Simulation summary

r²SCAN+rVV10 predicts that MgGe2Br6 in No. 12 has a mean Bader charge (Mg) of 1.71 e, a mean Bader charge (Ge) of 1.00 e and a mean Bader charge (Br) of -0.62 e. r2SCAN predicts that Ca2Pd4Sn3Sb in No. 115 has a mean Bader charge (Ca) of 1.47 e, a mean Bader charge (Pd) of -0.86 e, a mean Bader charge (Sn) of 0.20 e and a mean Bader charge (Sb) of -0.08 e.